formula, symmetry, system, functional, remark, surface energy γ [J m-2]
LaRhGa3, I4mm, "(100) surface plane, film thickness 6.4 Å", PET-OMAD-S (machine-learned potential), -, 1.1
CdHgTe2, P3m1, "(11-20) surface plane, film thickness 9.2 Å", HSE03, doubtful: it includes the strain energy of another functional's geometry, 0.1
CaCu8As4, I4/m, "(101) surface, 10.7 Å film", r2SCAN, -, 1.0
AuInSn, F-43m, "(110) surface plane, film thickness 9.3 Å", r2SCAN, -, 0.5
YCuPb, P63mc, "(10-10) surface plane, film thickness 11.8 Å", r2SCAN, -, 1.4
Ba2Ag6As5, I4/mmm, "(101) surface plane, film thickness 8.9 Å", SevenNet-l3i5 (machine-learned potential), -, 0.5
La2Pd2O5, P42/m, "(110) surface plane, film thickness 9.4 Å", r2SCAN, -, 1.2
CuAu2Te4, C2/m, "(110) surface plane, film thickness 7.9 Å", PBEsol, -, 0.4
Ti2VN3, P21/m, "(010) surface plane, film thickness 7.4 Å", PBEsol, -, 2.8
La4RhPd, P4/mcc, "(101) surface, 7.1 Å film", HSE06, doubtful: it includes the strain energy of another functional's geometry, 0.8
Au2Al, Pnma, "(001) surface plane, film thickness 4.4 Å", PET-OMat-S (machine-learned potential), -, 0.9
ZnGaNO, Pmc21, "(010) surface, 16.7 Å film", HSE06, -, 1.4
YNbAsO, P4/nmm, "(100) surface plane, film thickness 7.9 Å", r2SCAN, -, 1.6
MgZn3SSe3, Cm, "(010) surface plane, film thickness 10.0 Å", PET-OMAD-S (machine-learned potential), -, 0.4
ScNi2Al2, P4/nmm, "(100) surface plane, film thickness 3.8 Å", PBEsol, -, 1.6
TaMoSi, P-62m, "(10-10) surface plane, film thickness 17.9 Å", r2SCAN, -, 2.9